Simulation summary

With LDA, we obtain for W2MoGeSi5 (space group Fmm2) a volume of 13.4 A^3/atom.